HSE06 ΔSCF on r2SCAN+rVV10 geometries run on fluorinated bixbyite Y2O3(111) at a bridging F coverage of 3.1 nm⁻², surface Y atom (bonded to 4 O and 2 F, and to Cl of the adsorbate; 0.9 Å below the adsorbate-free surface's top heavy atom) beside reacted SiMe3Cl (split into C3H9Si (on O) and Cl (on Y)), coverage 0.52 × 10¹⁴ cm⁻² (remark: its lab check passed, but had no case like this; its calibration, in a metal, may not carry over; other products may be lower; less sure for a transition metal in a compound) finished: Y 3d5/2 binding energy (referenced to the vacuum level of the adsorbate-free surface, calibrated to one measured line) = 161.76 eV
G0W0@ωB97X-D3(BJ)//ωB97X-D3(BJ) run on gaseous Ta(NtBu)F3, name: (tert-butylimido)trifluorotantalum (remark: not checked against measurements) finished: EB of occupied level 13 (numbered from the HOMO, degenerate levels grouped) = 22.6 eV, EB of occupied level 14 (numbered from the HOMO, degenerate levels grouped) = 23.2 eV, EB of occupied level 15 (numbered from the HOMO, degenerate levels grouped) = 27.0 eV, EB of occupied level 16 (numbered from the HOMO, degenerate levels grouped) = 36.1 eV
r2SCAN+rVV10 run on polar tetragonal (P4mm) BaTiO3(001) slab between the (001) faces of two short-circuited platinum electrodes, 17 cation planes thick, ending in BaO, fcc Pt strained to fit the film, abrupt single-domain model, with Ca in place of all the outermost cations at its top interface, polarized away from the top interface, reached by spontaneous reversal from the opposite polarity (remark: the same calculation in HSE06 missed its lab check) finished: electron injection barrier at the electrode from which the polarization points away = 0.92 eV, Schottky barrier for electrons ΦBn (P toward the contact) = 1.15 eV, hole SBH at the interface on the tail side of the polarization vector = 1.31 eV, φBp at the interface where P points from the film into the electrode = 1.08 eV
ωB97M-V/SMD//B3LYP-D4 with 12 explicit outer waters run on formation of [Ce(CHO2)(H2O)7]²⁺ from [Ce(H2O)8]³⁺ and CHO2⁻ in aqueous solution with release of H2O, ligand, in any protonation state: formate (remark: this method missed its lab check; the method's mean absolute error on like measurements is 2.5 log units) finished: log10 of the complex formation constant at 25 °C = 2.3, standard reaction free energy ΔG° at 25 °C = -13.2 kJ/mol